compound; symmetry; method; lattice constant a [Å]; density [g/cm³]; mean distance to the nearest neighbour [Å]; shortest distance between two atoms [Å]
TiMnFeAl; F-43m; PBEsol; 5.816; 6.269; 2.518; 2.518